Within DFT (r2SCAN), ZnCd4S3Se2 [R3m] is found to have a hole mass (harmonic mean over directions) of 0.388 m_e.

C6H18AlCl3N2 [Pnma] (-1% uniaxial strain along [100]) was studied in HSE06+D3, where its theoretical band gap equals 7.4 eV.

In2Sn2Te5 [P-3m1] (29% unlike-species pairs, P-3m1 ordering) was studied in r2SCAN+rVV10, where its lattice constant a equals 4.351 Å, its lattice constant c equals 17.43 Å, its density equals 6.422 g/cm³ and its mean distance to the nearest neighbour equals 3.014 Å.

Within DFT (r2SCAN), Sc2FeSi2 [P4/mbm] (remark: doubtful) is found to have a formation energy of -0.6 eV per atom.

KIrS2 [P63/mmc] was studied in hybrid DFT (HSE06), where its lowest optical phonon at the zone centre (negative if imaginary) equals 37.70 cm⁻¹.

Within DFT (r2SCAN), ordered Sb2S0.5Se2.5 [C2/m] (under biaxial strain of -2.4% in the (001) plane) is found to have a density of states within about 0.2 eV of the Fermi level of 0.158 states/eV per atom, an energy relative to the unstrained cell of 4.536 meV/atom and a mean in-plane stress, positive in tension of -1.140 GPa.

LuY3La2O9 [P3m1] (under biaxial strain of +1.6% in the (10-10) plane) was studied in SevenNet-l3i5 (machine-learned potential), where its energy relative to the unstrained cell equals 1.507 meV/atom and its mean in-plane stress, positive in tension equals 1.111 GPa.

Within hybrid DFT (HSE06), europous iodide [Pnma] is found to have a mean electron effective mass of 0.67 electron masses.

Within DFT (PBEsol), Sn3Se4 [C2/m] is found to have a density of states within about 0.2 eV of the Fermi level of 0.387 states/eV per atom.

Within DFT (r2SCAN), CaSc2FeS6 [R-3] (remark: doubtful) is found to have a density of states within about 0.2 eV of the Fermi level of 0.609 states/eV per atom, a spin polarisation near the Fermi level of 23.54 % and a largest spin moment on one atom of 2.786 μB.

Within r2SCAN+D3(BJ), C6H4BrNO2 [P1] (at 2 GPa) is found to have a lattice constant a of 3.547 Å, a lattice constant b of 6.802 Å, a lattice constant c of 6.978 Å, a density of 2.326 g/cm³, a mean distance to the nearest neighbour of 1.216 Å and a mean distance from the Br site to its first shell of neighbours of 1.872 Å.

Within WC, Y5SbBi4 [I4/m] is found to have a theoretical band gap of 0.0 eV.

NaBrF2 [R-3m] (at 15 GPa) was studied in PBE0, where its theoretical smallest direct gap equals 2.968 eV.

Nb4Ru4CN3 [I4mm] was studied in r2SCAN+rVV10, where its theoretical band gap equals 0.0 eV.

Within vdW-DF, IrTi6S2 [P-62m] is found to have a density of states within about 0.2 eV of the Fermi level of 0.618 states/eV per atom.

MoHfSe4 [Cm] was studied in optB88-vdW, where its density of states within about 0.2 eV of the Fermi level equals 0.564 states/eV per atom.

Within TM, BiZnCsBr6 [P-31c] (remark: doubtful: it includes the strain energy of another functional's geometry) is found to have a formation energy of -1.2 eV per atom.

Pt3Pd2Co3 [P3m1] was studied in r2SCAN+rVV10, where its net magnetic moment equals 1.0 μB per atom.

VP [I41md] was studied in GAM, where its elastic constant C44 equals 148.4 GPa, its Poisson's ratio (Hill average) equals 0.224, its longitudinal speed of sound in a polycrystal equals 8.247 km/s, its transverse speed of sound in a polycrystal equals 4.918 km/s and its elastic Debye temperature equals 708.9 K.

Within DFT (PBEsol), 3R-silver indium oxide is found to have a lowest optical phonon at the zone centre (negative if imaginary) of 84.17 cm⁻¹.

Al6PtNiRh4 [P4/mmm] was studied in DFT-LDA, where its density of states within about 0.4 eV of the Fermi level equals 0.363 states/eV per atom.

Within vdW-DF, ordered Sn0.5Si0.5O2 [P312] (12% unlike-species pairs, P312 ordering) (remark: doubtful: it includes the strain energy of another functional's geometry) is found to have a formation energy of -1.9 eV per atom.

ZnN6 [C2] (under biaxial strain of -1% in the (001) plane) was studied in DFT (PBEsol), where its volume equals 14 Å³ per atom.

Within vdW-DF2, Ti2NaO4 [Imm2] is found to have a formation energy of -3.0 eV per atom.

IrMnZrGe [F-43m] was studied in DFT-LDA, where its bulk modulus equals 231 GPa.

Within DFT-LDA, MoNbSe4 [P-3m1] (uniaxial strain ∥ [11-20]: -3%) is found to have a density of states within about 0.4 eV of the Fermi level of 0.410 states/eV per atom.

W3TaSe8 [P-6m2] (under biaxial strain of +0.8% in the (0001) plane) was studied in r2SCAN+rVV10, where its lattice constant a equals 3.373 Å, its lattice constant c equals 26.09 Å, its density equals 8.809 g/cm³, its mean distance to the nearest neighbour equals 2.556 Å, its shortest distance from Se to its first shell of neighbours equals 2.548 Å and its longest distance from Se to its first shell of neighbours equals 2.578 Å.

Al5In2P3As4 [R3m] (at 3 GPa) was studied in hybrid DFT (HSE06), where its theoretical smallest direct gap equals 2.027 eV.

BeSrSi [Pnma] was studied in TASK, where its density of states within about 0.4 eV of the Fermi level equals 0.163 states/eV per atom.

Within hybrid DFT (HSE06), ZnSnPbSe3 [I4mm] (at 3 GPa) is found to have a theoretical band gap of 0.0 eV.

AlTaK2O6 [Fm-3m] (uniaxial strain ∥ [001]: -4.5%) was studied in SOGGA, where its theoretical band gap equals 0.0 eV.

Ti2YBaO6 [P4/mmm] was studied in MACE-MPA-0 (machine-learned potential) (remark: without LO-TO splitting), where its highest zone-center phonon frequency equals 656 cm⁻¹.